{"formula": "wurtzite GaN", "sg": "P63mc", "case": "S on N's site next to interstitial N, charge 0, Cs symmetry", "xc": "HSE06 at r²SCAN's lattice", "N–S bond length at the defect [Å]": 1.639}
{"formula": "low quartz (silicon(IV) oxide)", "case": "N–S complex (NO–SO), C1 geometry, q = +1", "xc": "r²SCAN", "N–S bond length at the defect [Å]": 1.744, "net μ_spin [μB]": 0}